Simulation summary

Crystal  Symmetry  System  Functional  Remark  Result
Sn-doped orthorhombic Pbcn HfO2 with 6.25% of cation sites doped  -  film constrained in plane to the (001) net of the polar phase, biaxially strained by -2%, own lowest-energy orientation, alloy modeled by one Hf30Sn2O64 SQS  r2SCAN+rVV10  -  effective coordination number of Sn 5.9; mean bond length of Sn 2.060 Å; effective coordination number of Hf 5.8; mean bond length of Hf 2.076 Å; effective coordination number of O 2.9; mean bond length of O 2.075 Å
AlOs  Pm-3m  vacancy-mediated migration of hafnium, Hf substituting for Os together with an Os vacancy as the initial state, whose lowest-energy solute-vacancy complex places Hf on an Al site  RPBE on r2SCAN geometries  not checked against measurements; an upper bound; activation energies built on it missed their lab check  migration barrier (in all three dimensions) 3.21 eV; top of the highest hop in which the guest moves (above the lowest guest-vacancy pair) 1.77 eV
Zn substitution for Cu at the (112)[1-10] symmetric tilt GB in CuAl2 (θ phase)  -  1 solute atom per 0.83 nm²  r2SCAN  not checked against measurements  segregation energy from a substitutional site in bulk CuAl2 (negative if bound) (most stable site) -0.15 eV
Sr/Hf co-doped CaTiO3 perovskite (1 Sr replacing Ca and 1 Hf replacing Ti per 8 f.u.)  -  one SQS realization, zero-stress geometry, s.g. P1, a ≤ b ≤ c in pseudocubic notation  LDA  not checked against measurements; the perovskite cell's tilts and polarity may come from its cation order  mean bond angle at the anions that join octahedra 153.4 degrees; largest deviation of a cell angle from 90° 1.1 degrees
zinc blende CdS  F-43m  gold in an interstitial position (Au_i)  HSE06 + a hydrogenic model with r2SCAN's band mass  a lower state may be missing; spin-orbit coupling matters here, and is left out; less sure for a partly filled d or f shell; this method missed its lab check  transition level above valence band (+1/0) 2.08 eV; transition level below conduction band (+1/0) 0.03 eV
Ge(100) 2×1 with both atoms of every dimer bearing one H, and Cl in place of 4.7 H per nm²  -  reaction H(surface) + 1/2 Cl2(g) → Cl(surface) + 1/2 H2(g), A = 1.28 nm² per surface cell  HSE06//r2SCAN+rVV10  r2SCAN+rVV10 missed its lab check on metals  mean reaction energy (from zero up to this coverage) -1.43 eV
amorphous 1:3:6 indium-gallium-zinc oxide  -  O atom (neighbours Zn at 1.96 Å (which has 3 O), Zn at 2.05 Å (4 O), In at 2.19 Å (5 O), In at 2.26 Å (5 O); 2.94 Å from the defect) at an O vacancy holding one H (charge 0; as H on metal; the missing O was bonded to 1 Ga and 3 Zn; nearest metals Zn at 1.5 Å, Zn at 1.9 Å, Zn at 2.3 Å, Ga at 2.5 Å and In at 3.6 Å)  HSE06 on r2SCAN geometries  a learned potential made the glass; it may ionize in a larger cell; this form is never the stable one in HSE06  net s spin on the atom (in its PAW sphere) 0.005 electrons; net p spin on the atom (in its PAW sphere) 0.038 electrons
hydroxylated cubic bixbyite In2O3(111) with 3.4 bridging OH groups per nm²  -  reaction O-Sn(tBu)(NMe2)2* + H2O → O-Sn(tBu)(NMe2)(OH)* + HNMe2 (co-reactant's ligand exchange; following O-H* + Sn(tBu)(NMe2)3 → O-Sn(tBu)(NMe2)2* + HNMe2; the grafted Sn is bonded to one O of the surface), lateral cell area of 1.78 nm²  r2SCAN+rVV10  -  zero-point correction to the activation barrier (from the adsorbed state) -0.10 eV; zero-point correction to the transition-state energy (relative to the separated reactants) -0.02 eV; zero-point correction to the adsorption energy before reaction 0.08 eV; zero-point correction to the reaction energy (from the separated reactants to the separated products) 0.11 eV
amorphous SiO2 with 4.1×10¹⁴ OH/cm²  -  reaction O-H* + O-GeH3* → (O)2GeH2* + H2 (later ligand exchange; following O-H* + Ge2H6 → O-GeH3* + GeH4; the grafted Ge is bonded to one O of the surface; GeH3 = germyl), lateral cell area of 1.45 nm²  HSE06-D3(BJ)//r2SCAN+rVV10  r2SCAN+rVV10 missed its lab check on barriers; may be largely strain; one patch of a glass that a learned potential made  activation barrier 2.11 eV; reverse barrier (from the adsorbed products) 1.57 eV
silicon (100) surface in the 2×1 reconstruction with one bromine atom bonded to each dimer atom  -  C atom (in C2H6Al; bonded to 3 H and Al; one of 2 alike) of reacted AlMe3 (split into C2H6AlBr (with Br from the slab, with no bond to the surface) and CH3 (on Si)), adsorption density 0.85 nm⁻²  r2SCAN ΔSCF on r2SCAN+rVV10 geometries  not checked against measurements; other products may be lower  core-level C 1s binding-energy shift (relative to C bonded to 3 H and Al in gaseous AlMe3) -0.79 eV; initial-state part of the C 1s shift (relative to C bonded to 3 H and Al in gaseous AlMe3) 0.47 eV; final-state (screening) part of the C 1s shift (relative to C bonded to 3 H and Al in gaseous AlMe3) -1.26 eV
Ag/Cu(110) (single adatom, 3% biaxial compression)  -  -  RPBE  not checked against measurements  hopping diffusion barrier in the easiest direction 0.232 eV; hopping diffusion barrier in the second easiest direction 0.649 eV; barrier for exchange with a surface atom 0.293 eV
amorphous In-Ga oxide (In:Ga = 3:1)  -  In atom (bonded to 6 O; to 5 O without the defect; 2.40 Å from the defect) at interstitial H (charge -1; as a hydroxyl; nearest metals Ga at 2.4 Å, In at 2.4 Å, In at 2.5 Å, In at 2.7 Å and In at 3.5 Å)  r2SCAN  such values missed their lab check, which had only other elements; a learned potential made the glass; metals trap two of the electrons, and in HSE06 such forms are almost never as stable as charge +1; includes a lasting rearrangement of the glass  quadrupole coupling C_Q of ¹¹⁵In 244 MHz; field-gradient asymmetry η 0.42
interstitial C at the coincidence interface of B20 CoSi(001) with TiN(001)  -  0.77 nm² of interface per solute atom, surface cell ratio 4:9, relative rotation 0°, residual TiN strain -2.4% / -2.4%  PBEsol  the same calculation in r2SCAN missed its lab check; an idealized interface, with no sites tried inside the TiN; the interface was relaxed in a higher electronic state  Rice-Wang change in the work of separation per solute atom (negative if embrittling) (solute on the TiN fracture surface) 1.26 eV
monoclinic HfO2  -  sulfur-lutetium pair (S_O–Lu_Hf), charge -1, on the O site with 3 Hf at 2.04 to 2.14 Å, atom: Hf with 6 O at 2.05 to 2.28 Å and 1 S at 2.37 Å, 2.4 Å from the defect  r2SCAN  -  Bader charge of Hf (ground state) 2.54 e; change in the Bader charge of Hf (from the perfect crystal) -0.12 e
zinc blende SiGe  -  rhenium-for-silicon substitution (Re_Si), an ordered alloy, charge 0, spin 1/2, about D2d symmetry, nucleus: Si with 4 Ge at 2.40 Å, 7.85 Å from the atom with the most spin, mean of 4 alike  HSE06  -  net spin on the atom (in its Voronoi cell) -0.002 electrons; net p spin on the atom (in its PAW sphere) -0.001 electrons
Si3Ge in the P-4m2 structure with 4.17% Tl occupancy of the Si sublattice (1.5×10²¹ cm⁻³)  -  chemically ordered alloy, neutral supercell dopants, site coordinated by 2 Si + 2 Ge, host r2SCAN lattice constants, mm2 site symmetry, SOC neglected  HSE06 on r2SCAN geometries  not checked against measurements; another form is close in energy, and other methods may prefer it  dopant scattering potential for holes (rms matrix element times cell volume, between states 0.81 Å⁻¹ apart and 0.34 eV from the band edge) 190 eV Å³
AlAs  -  In_i diffusion, path: the lowest for long-range travel, charge +1  r2SCAN  a rival form or path lies close; not checked against measurements  migration barrier at a hydrostatic volume change of -1.5% 0.621 eV; migration barrier at a hydrostatic volume change of +1.5% 0.635 eV; migration barrier at -2% biaxial strain in the (001) plane in the most favourable orientation 0.552 eV; migration barrier at +2% biaxial strain in the (001) plane in the most favourable orientation 0.611 eV; migration barrier at -1% strain under uniaxial stress along [110] in the most favourable orientation 0.584 eV; migration barrier at +1% strain under uniaxial stress along [110] in the most favourable orientation 0.597 eV
amorphous In-Ga-O with In:Ga = 1:5  -  O atom (bonded to 1 In and 2 Ga; 3.23 Å from the defect) at interstitial H (charge -1; as a hydroxyl; nearest metals Ga at 2.6 Å, Ga at 2.6 Å, Ga at 2.8 Å, Ga at 2.8 Å and In at 3.0 Å)  HSE06 on r2SCAN geometries  such values missed their lab check; a learned potential made the glass; the structure isn't a minimum in HSE06; metals trap two of the electrons, and in HSE06 such forms are almost never as stable as charge +1; includes a lasting rearrangement of the glass  quadrupole coupling C_Q of ¹⁷O 2.18 MHz
gallium dangling bond bonded to three N with Ge substituted for the gallium atom, near the interface of SiO2 on the polar faces of Al0.25Ga0.75N  -  in the Al0.25Ga0.75N layer, 0.6 Å from its metal-polar (0001) boundary with SiO2 (interface 1)  HSE06  one site in one model  net spin moment (charge state +1) 1 μB; length of the Ge atom's shortest bond, to N (charge state +1) 1.908 Å; intrinsic atomic orbital (IAO) charge of the Ge atom (charge state +1) 1.00 e; largest Hirshfeld spin of one atom, on Ge (charge state +1) 0.53 μB
Zn interstitial near the amorphous HfO2/amorphous In3GaZn2O8 interface  -  2.7 Å into the amorphous In3GaZn2O8 from interface 2, bonded to 4 O at charge +2  HSE06  one site in one model  net spin moment (charge state +2) 0.00 μB; length of the Zn atom's shortest bond, to O (charge state +2) 1.944 Å; intrinsic atomic orbital (IAO) charge of the Zn atom (charge state +2) 1.51 e
MgZnSe2  P-4m2  W on Zn's site, an ordered alloy  r2SCAN+rVV10 with HSE06 band edges  -  zero phonon line (electron capture at charge +2) 1.52 eV; relaxation energy (electron capture at charge +2) 0.43 eV; mean phonon energy (electron capture at charge +2) 27 meV; lower bound on the Huang Rhys factor (electron capture at charge +2) 15.9; classical barrier to nonradiative capture (electron capture at charge +2) 0.69 eV; emission width at 300 K (electron capture at charge +2) 0.37 eV
polar orthorhombic (Pca21) Hf0.5Zr0.5O2 with Y on 12.5% of the cation sites and F on 6.25% of the anion sites  -  stress-free, one quasi-random Hf14Zr14Y4O60F4 cell, uniform polarization reversal with oxygen crossing the cation planes, through Pbcm  r2SCAN  the same calculation in r2SCAN+rVV10 missed its lab check; real films switch at far lower fields  intrinsic coercive field from the path's steepest slope (forward) 16.2 MV/cm; intrinsic coercive field from the path's steepest slope (backward) 15.7 MV/cm
amorphous 3:2:1 indium-gallium-zinc oxide  -  O atom (bonded to 2 In and 2 Ga at 1.90 to 2.27 Å), defect-free, melt-quenched sample 3  HSE06 on r2SCAN geometries  such values missed their lab check; a learned potential made the glass; the sign means little, as η is near 1  quadrupole coupling C_Q of ¹⁷O 3.13 MHz
P-4m2 Si3Ge with 3.8×10²⁰ Bi atoms/cm³ occupying 1.04% of the Si positions  -  chemically ordered alloy, neutral supercell dopants, site coordinated by 2 Si + 2 Ge, host r2SCAN lattice constants, mm2 site symmetry, SOC neglected  HSE06 on r2SCAN geometries  this method missed its lab check; another form is close in energy, and other methods may prefer it  optical effective mass (undoped host with as many electrons in rigid bands) 0.422 m_e; unscreened plasma energy (undoped host with as many electrons in rigid bands) 1.11 eV
Mo3Si  Pm-3n  bromine in an interstitial position (Br_i), preferred site, Br with 1 Si and 3 Mo as neighbors, host Si displaced from regular lattice positions, HBr as Br source and H2 as by-product  r2SCAN+rVV10 on rescaled r2SCAN geometries  not checked against measurements; the small cell strains the interstitial, raising its energy  solution energy (without zero-point energy) 10.51 eV; solution energy (with zero-point energy from r2SCAN) 10.53 eV
Al4Sb3As  P-43m  Ge on Sb's site, an ordered alloy  r2SCAN+rVV10 with HSE06 band edges  this method missed its lab check  highest stable charge 0.00 e; lowest stable charge -1 e
Ta4N5  I4/m  iridium-for-nitrogen substitution (Ir_N), most favorable crystallographically distinct site  RPBE on r2SCAN geometries  not checked against measurements  solution energy (against bulk Ir and N2) 3.58 eV
amorphous 10:1:1 indium-gallium-zinc oxide  -  105 O atoms, defect-free, melt-quenched sample 6  r2SCAN  such values missed their lab check; a learned potential made the glass  mean size of the quadrupole coupling C_Q of ¹⁷O (over all) 3.06 MHz; mean size of the quadrupole coupling C_Q of ¹⁷O (over the 36 bonded to 3 metals) 4.28 MHz; mean size of the quadrupole coupling C_Q of ¹⁷O (over the 69 bonded to 4 metals) 2.43 MHz
hydrogen transfer to the surface (SiH3CH3* → SiH2CH3* + H*) on Si-terminated C54-TiSi2(111) with an initial F adatom density of 15.4 nm⁻²  -  lateral cell area: 1.36 nm²  RPBE//rev-vdW-DF2  the layer has a lower arrangement that the search missed; the surface itself rearranges; counts from the reactant's rearranged layer; the top may be too high, as its layer is in a higher form than the reactant's; may include a further rebuilding of the surface; it binds differently on the clean surface; the clean surface's value is doubtful  energy of the transition state less that on the clean surface, both relative to the gas 2.77 eV
(100) LiF surface  -  ligand transfer F* + SiCl2(CH3)2 → Cl* + SiFCl(CH3)2, which hands Cl to a top Li atom (originally bonded to 5 F), A = 1.18 nm² per surface cell  HSE06-D3(BJ)//r2SCAN+rVV10  not checked against measurements; the product has a lower form  reaction energy (from the separated reactants to the separated products) 1.40 eV; desorption energy of the gaseous product 1.29 eV
W  Im-3m  Mn on W's site next to a vacancy of W, in the lowest form on its migration path  PBEsol  -  local moment on the solute 1.4 μB; change in the total moment from the defect 1.2 μB
wz-AlN:Li,Hf with 4.17% Li and 8.33% Hf as percentages of all cation sites  -  zero external stress, single Al42Hf4Li2N48 SQS cell, lowest-lying free (unconstrained) switching path found, 48-f.u. cell  PBEsol  not checked against measurements  switching barrier 70.4 meV per formula unit